First-principles data

amorphous SiO2 with a surface OH density of 4.1 nm⁻², band of the O-H stretch of weakly hydrogen-bonded OH bonded to Hf and Si (one mode per cell) at the reacting site after the step O-H* + O-Hf(OMe)3* → (O)2Hf(OMe)2* + MeOH (earlier: Hf(OMe)4 monomer binds at O-H and loses OMe as MeOH), 1.5 nm² per periodic cell by r2SCAN+rVV10 (remark: one small patch, and a learned potential made the glass; the product may have lower forms) -> mean length of the stretching bonds 0.967 Å, Cartesian force constant between the bond's two atoms (along the bond) 46.8 eV/Å², hydrogen-bond length from H to C 2.24 Å
amorphous InGaZnO4 with a surface OH density of 6.9 nm⁻², band of the Si-O stretch of O bonded to Ga and Si (mixed with the Ga-O stretch of O bonded to Ga and Si; one mode per cell) at the reacting site after the step O-H* + SiMe3(NMe2) → O-SiMe3* + HNMe2, 1.2 nm² per periodic cell by rev-vdW-DF2 (remark: one small patch, and a learned potential made the glass; the product may have lower forms) -> mean length of the stretching bonds 1.652 Å
(0001) surface of β-Si3N4 bearing 6.0 NH2 and 6.0 NH per square nanometer, band of the C-C stretch of CH3 bonded to C (the 3rd highest in wavenumber of 3 such; 2 modes per cell) at the reacting site after the step N-H* + Mo(NtBu)2(NMe2)2 → N-Mo(NtBu)2(NMe2)* + HNMe2, 1.5 nm² per periodic cell by PBEsol (remark: the product may have lower forms) -> mean length of the stretching bonds 1.532 Å
dimerized Si(100) slab (2×1 reconstruction, one terminal H per dimer atom), band of the C-C stretch of CH bonded to two C (mixed with the Si-C stretch of C bonded to two C and Si; bend of CH bonded to two C; the 4th highest in wavenumber of 4 such; one mode per cell) at the reacting site after the step Si-H* + SiPh(OMe)3 → Si-SiPh(OMe)2* + MeOH, 1.2 nm² per periodic cell by rev-vdW-DF2 (remark: the product may have lower forms) -> mean length of the stretching bonds 1.404 Å